Simulation summary

compound & symmetry & system & functional & remark & result & measured \\
\hline
ordered Ba₁.₅Sr₁.₅LaIn₄ & I4/mmm & - & SevenNet-0 (machine-learned potential) & doubtful: the cell and its end members may not have kept one structure & energy relative to the composition-weighted average of Sr₃LaIn₄ and Ba₃LaIn₄ in their P4/mmm forms 8.627 meV/atom & - \\
Zr2TiO6 & P42/mnm & (100) surface, 9.5 Å film & r2SCAN meta-GGA & - & electron affinity 4.45 eV & - \\
GaHf₅Sb₃ & P6₃/mcm & germanium incorporated on the gallium sublattice, 1 in 4 & DFT-LDA & - & electronic DOS in a window of about ±0.4 eV centered on the Fermi energy 0.431 states/eV per atom & - \\
CoRh₃Ru₃ & R3m & - & SOGGA & - & total magnetic moment per atom 0.28 μB/atom & - \\
ε-GaSe & - & sodium incorporated on the gallium sublattice (site 1 of 2), 1 in 16 & rVV10 & - & substitutional energy 0.52 eV & - \\
ordered Mg₀.₅Hg₀.₅Se₀.₇₅S₀.₂₅ & Pm & - & r2SCAN meta-GGA & - & ρ 5.540 g/cm³; average nearest-neighbor distance ⟨dNN⟩ 2.539 Å; lattice parameter a 5.996 Å; length of lattice vector b 4.258 Å; c lattice constant 8.438 Å; interaxial angle β in the conventional cell 90.09 ° & - \\
Zr₂S₃ & R-3 & - & HSE06 hybrid DFT & - & computed band gap Eg 0.00 eV & - \\
Sc₆P₃Sb₂Bi & C2/m & - & rMS-RPBEl & - & electronic DOS in a window of about ±0.4 eV centered on the Fermi energy 0.263 states/eV per atom & - \\
ZnTe & R-3m & - & rVV10 & - & computed band gap Eg 0.45 eV & ZnTe (phase not stated): band gap 2.26 eV (300 K, direct; zincblende and wurtzite not distinguished) \\
In₂Pd₃Sb & Cmcm & - & HSE06 hybrid DFT & doubtful: it includes the strain energy of another functional's geometry & enthalpy of formation -0.63 eV atom⁻¹ & - \\
PdPtNi2Si4 & Pm & - & r2SCAN meta-GGA & - & bulk modulus B0 181 GPa & - \\
PdRu₄Ti₅ & P4/mmm & neutral palladium vacancy, 40-atom cell & r2SCAN+SOC & - & electronic DOS in a window of about ±0.4 eV centered on the Fermi energy 0.510 states/eV per atom & - \\
AuSn3 & C2 & neutral Au vacancy (site 2 of 3), 32-atom cell & GAM & - & electronic DOS in a window of about ±0.4 eV centered on the Fermi energy 0.447 states/eV per atom & - \\
ordered Hg₀.₁₂₅Zn₀.₈₇₅S & Cm & neutral sulfur vacancy (site 3 of 8), 32-atom cell, from the pure elements & r2SCAN+D4+SOC & doubtful: it includes the strain energy of another functional's geometry & formation energy E_f 4.27 eV & - \\
MnCuCs₂I₂Cl₄ & Fmmm & - & M06-SX & - & highest spin moment of any atom 4.527 μB & - \\
ordered Ba₂Si₀.₅Ge₀.₅Te₄ & Pm & - & GAM & - & enthalpy of formation -0.88 eV atom⁻¹ & - \\